Simulation summary

[r2SCAN] monoclinic LiGd2OsO6 (P2_1/c, no. 14): energy offset ΔE to the next same-spin valence band = 0.00 eV
[r2SCAN] hexagonal Au2HfAl (P6_3/mmc, no. 194): ωp = 3.76 eV, square root of the mean-square Fermi velocity = 4.77 ×10⁵ m/s, product of resistivity and mean free path = 17.4 ×10⁻¹⁶ Ω m², ωp,min = 3.43 eV, maximum plasma energy ħω_p = 3.92 eV, resistivity–mean free path product along the best axis = 16.9 ×10⁻¹⁶ Ω m²